formula & symmetry & case & theory & remark & formation energy E$_{f}$ [eV] \\
\hline
Nb$_{3}$W$_{3}$Mo$_{2}$ & No. 166 & neutral antisite molybdenum on the tungsten sublattice (next to 6 Nb and 2 W), 32-atom supercell, elemental reference states & r2SCAN meta-GGA & - & -0.2 \\
Sr$_{5}$Pd$_{2}$Sn & No. 69 & neutral tin self-interstitial, 32-atom supercell, elemental reference states & r2SCAN meta-GGA & doubtful: a label or description may not fit the structure that was computed & -0.5 \\
V$_{3}$C$_{2}$ & No. 167 & neutral carbon vacancy, 40-atom supercell, V-rich conditions & MACE-MPA-0 (machine-learned potential) & - & 0.2 \\
ordered LaIr$_{2}$Sn$_{1.5}$Ge$_{0.5}$ & No. 115 & neutral antisite tin on the iridium sublattice (site 1 of 3), 30-atom supercell, elemental reference states & r²SCAN+SOC & doubtful: it includes the strain energy of another functional's geometry & 1.3 \\
pyrochlore mercury pyroantimonate & - & neutral mercury vacancy, 44-atom supercell, elemental reference states & PET-OMat-S+D3(BJ) (machine-learned potential) & - & 3.5 \\
ScPt$_{12}$Sn$_{3}$ & No. 123 & neutral platinum vacancy (site 5 of 5), 32-atom supercell, elemental reference states & vdW-DF3-opt1 & doubtful: it includes the strain energy of another functional's geometry & 0.6 \\
ordered W$_{0.5}$Mo$_{0.5}$Al$_{5}$ & No. 149 & neutral aluminum vacancy (site 1 of 5), 36-atom supercell, elemental reference states & DFT (PBEsol) & - & 2.0 \\
Ir$_{4}$Rh$_{5}$ & No. 139 & neutral oxygen in an interstitial position, 27-atom supercell, Rh-rich conditions & SCAN+rVV10 & doubtful: it includes the strain energy of another functional's geometry & 2.5 \\
CrMn$_{2}$Ga & No. 225 & neutral manganese vacancy, 32-atom supercell, elemental reference states & r2SCAN meta-GGA & doubtful & -3.1 \\
ordered InTe$_{0.4}$Se$_{0.2}$S$_{0.4}$ & No. 12 & neutral antisite selenium on the tellurium sublattice, 30-atom supercell, elemental reference states & HSE06 hybrid DFT & doubtful: it includes the strain energy of another functional's geometry & -0.4 \\
IrRh3 & Pmmm & neutral Ir vacancy, 32-atom cell, Ir-rich & DFT (PBEsol) & - & 2.0 \\
Ba$_{2}$CaCr$_{2}$O$_{6}$ & No. 139 & neutral chromium vacancy, 44-atom supercell, elemental reference states & r2SCAN meta-GGA & - & 3.1 \\
Y$_{2}$In$_{5}$Sn & No. 55 & neutral antisite indium on the tin sublattice, 32-atom supercell, elemental reference states & r²SCAN+D3(BJ)-ATM & - & -0.1 \\
Sc3TiN4 & Cmmm & neutral N interstitial, 32-atom cell, from the pure elements & MACE-MPA-0 (machine-learned potential) & - & 3.0 \\
Sc$_{5}$SbTe$_{5}$ & No. 2 & neutral tellurium vacancy (site 3 of 3), 33-atom supercell, elemental reference states & MACE-MPA-0 (machine-learned potential) & - & 3.4 \\
Ni4Ga3Ge & R3 & neutral Ge-on-Ni antisite (next to 6 Ga, 1 Ge and 6 Ni), 32-atom cell, from the pure elements & r²SCAN+rVV10 & - & 3.1 \\
Cs₂RuCl₂Br₄ & I4/mmm & Va_Ru[0], supercell size: 36 atoms, reference: pure elements & PET-OMat-S (machine-learned potential) & - & 4.2 \\
ordered Ta$_{0.375}$Nb$_{0.625}$As$_{0.375}$P$_{0.625}$ & No. 8 & neutral antisite phosphorus on the arsenic sublattice (site 2 of 3), 32-atom supercell, elemental reference states & N12 & doubtful: it includes the strain energy of another functional's geometry & -0.6 \\
CdZnTe2 & R3m & neutral Te vacancy (site 4 of 8), 48-atom cell, from the pure elements & DFT (PBEsol) & - & 2.4 \\
ordered ZrSe$_{1.5}$Te$_{0.5}$ & - & neutral antisite selenium on the tellurium sublattice in a sheet, 36-atom supercell, elemental reference states & r2SCAN meta-GGA & - & -0.8 \\
ordered In$_{0.5}$Ga$_{0.5}$S$_{0.125}$Se$_{0.875}$ & No. 1 & neutral selenium vacancy (site 7 of 7), 32-atom supercell, elemental reference states & rVV10 & doubtful: it relaxed to a cell whose proportions differ from the given one's by over 8% & 1.9 \\
RhPd$_{2}$In$_{4}$ & No. 139 & neutral antisite indium on the rhodium sublattice, 28-atom supercell, elemental reference states & DFT (PBEsol) & - & 2.0 \\
ordered In$_{0.875}$Ga$_{0.125}$As$_{0.875}$Sb$_{0.125}$ & No. 8 & neutral antisite indium on the arsenic sublattice (site 5 of 5), 32-atom supercell, elemental reference states & r2SCAN meta-GGA & doubtful & 2.2 \\
BaLa8Ir4 & P-1 & neutral N interstitial, 26-atom cell, from the pure elements & HSE06 hybrid DFT & doubtful: it includes the strain energy of another functional's geometry & -1.4 \\